1. Ba₂TaRuO₆ (Fm3̄m, No. 225), Nb_Ta, substituted fraction x = 1/4: DFT-LDA mean density of states in a window of roughly ±0.4 eV centred on EF 0.429 states/eV per atom, spin polarization near the Fermi level -7.26 %, total spin moment ms of the cell 0.836 Bohr magnetons, largest local spin magnetic moment μ_spin 0.168 Bohr magnetons
2. Ti₂PdZn (I4/mmm, No. 139): r2SCAN meta-GGA volume per atom 15.3 Å³/atom
3. KNbO₃ (Pm, No. 6): HSE06 hybrid DFT calculated largest spacing between adjacent energy levels near the Fermi level 3.423 eV, calculated highest occupied to lowest unoccupied eigenvalue gap 3.423 eV
4. Ge₄Si₃ (Cm, No. 8), Liᵢ×, 42-atom supercell, Ge-rich conditions: r2SCAN meta-GGA ΔEf 0.46 eV
5. Mg3Y3PdCuAl (P3), neutral Y interstitial, 27-atom cell: r2SCAN meta-GGA mean density of states in a window of roughly ±0.4 eV centred on EF 0.596 states/eV per atom
6. NbS (P3m1, No. 156), Ba_Nb, substituted fraction x = 1/18: r2SCAN+SOC mean density of states in a window of roughly ±0.4 eV centred on EF 0.609 states/eV per atom
7. InGeI₃ (Cmcm, No. 63): HSE06 hybrid DFT calculated largest spacing between adjacent energy levels near the Fermi level 2.138 eV, calculated highest occupied to lowest unoccupied eigenvalue gap 2.138 eV
8. wurtzite-stannite Cu₂HgSiS₄, Te_Hg, substituted fraction x = 1/4: SevenNet-0 (machine-learned potential) ΔE_sub 1.12 eV